When a rearranged form of hydroxylated tetragonal SrTiO3(001), SrO-ended, with OH that bridge two Sr and lattice OH, after replacing 6.6 OH per nm² by Cl (1.21 nm² cell) is calculated with r2SCAN+rVV10 (remark: a rebuilt layer, which a real surface needn't reach), the HOMO level of the slab's upper half relative to vacuum is -7.16 eV and the lowest empty level of the top half of the slab, measured from vacuum is -4.67 eV.
When diamond(100)-(2×1), with one H on each dimer atom, after replacing 7.9 H per nm² by F (1.01 nm² cell) is calculated with r2SCAN+rVV10 (remark: this method missed its lab check on level shifts), the HOMO level of the slab's upper half relative to vacuum is -6.69 eV and the lowest empty level of the top half of the slab, measured from vacuum is -1.23 eV.
We ran HSE06//r2SCAN+rVV10 on Cl-saturated Ge(111) (one Cl bonded to each top Ge atom) after 9.6 Cl per nm² has been adsorbed (1.25 nm² supercell) (remark: a rebuilt layer, which a real surface needn't reach; r2SCAN+rVV10 missed its lab check on level shifts) and found that its HOMO level of the slab's upper half relative to vacuum is -6.83 eV and its lowest empty level of the top half of the slab, measured from vacuum is -5.51 eV.
When α-quartz SiO2(10-10) with 7.6 vicinal silanols per nm², after adsorbing 0.8 HF per nm² (1.31 nm² supercell) is calculated with r2SCAN+rVV10, the HOMO level of the slab's upper half relative to vacuum is -8.35 eV and the lowest empty level of the top half of the slab, measured from vacuum is -1.56 eV.
We ran r2SCAN+rVV10 on initially bare β-Si3N4(10-10), after replacing 3.0 N per nm² by 3 Br each (1.32 nm² cell) (remark: a rebuilt layer, which a real surface needn't reach; this coverage is unstable against its neighbours, or a lower structure was missed) and found that its HOMO level of the slab's upper half relative to vacuum is -6.70 eV and its lowest empty level of the top half of the slab, measured from vacuum is -2.42 eV.
We ran r2SCAN+rVV10 on the initially clean α-Al2O3(1-102) surface after adsorption of 0.8 HF molecules per nm² (1.22 nm² supercell) and found that its HOMO level of the slab's upper half relative to vacuum is -6.78 eV and its lowest empty level of the top half of the slab, measured from vacuum is -1.88 eV.
When the 4H-SiC(000-1) surface with every top C atom bearing one H, once 2.0 O/nm² have been adsorbed (0.98 nm² supercell) is calculated with HSE06//r2SCAN+rVV10 (remark: a rebuilt layer, which a real surface needn't reach; on the hexagonally stacked one of this polytype's two terraces; r2SCAN+rVV10 missed its lab check on level shifts), the HOMO level of the slab's upper half relative to vacuum is -5.20 eV and the lowest empty level of the top half of the slab, measured from vacuum is -1.53 eV.
We ran r2SCAN+rVV10 on initially adsorbate-free monoclinic ZrO2(001) (restructured, HCl uptake of 2.8 molecules nm⁻²) (1.07 nm² supercell) (remark: a rebuilt layer, which a real surface needn't reach) and found that its HOMO level of the slab's upper half relative to vacuum is -7.94 eV and its lowest empty level of the top half of the slab, measured from vacuum is -3.47 eV.
We ran HSE06//r2SCAN+rVV10 on bare hexagonal La2O3(0001) after exchange of 1.7 O/nm², each for 2 Cl (1.20 nm² supercell) and found that its HOMO level of the slab's upper half relative to vacuum is -7.37 eV and its lowest empty level of the top half of the slab, measured from vacuum is -2.31 eV.
When Si(111)-(2×2) with adatoms and rest atoms, originally bare, with an adsorbed HCl density of 0.7 nm⁻² (1.53 nm² supercell) is calculated with r2SCAN+rVV10 (remark: a rebuilt layer, which a real surface needn't reach; this method missed its lab check on level shifts), the HOMO level of the slab's upper half relative to vacuum is -4.77 eV and the lowest empty level of the top half of the slab, measured from vacuum is -4.49 eV.
When fluorinated rutile GeO2(110), with 5.6 terminal F and 5.6 bridging F per nm², after adsorbing 7.5 HF per nm² (1.07 nm² cell) is calculated with HSE06//r2SCAN+rVV10 (remark: a rebuilt layer, which a real surface needn't reach; sensitive to the slab's thickness), the HOMO level of the slab's upper half relative to vacuum is -10.19 eV and the lowest empty level of the top half of the slab, measured from vacuum is -6.11 eV.
We ran r2SCAN+rVV10 on initially bare Si0.5Ge0.5(100), with buckled dimers (p(2×2)), after adsorbing 6.5 HF per nm² (1.23 nm² cell) (remark: a rebuilt layer, which a real surface needn't reach; one random arrangement of the alloy; this method missed its lab check on level shifts) and found that its HOMO level of the slab's upper half relative to vacuum is -5.95 eV and its lowest empty level of the top half of the slab, measured from vacuum is -4.34 eV.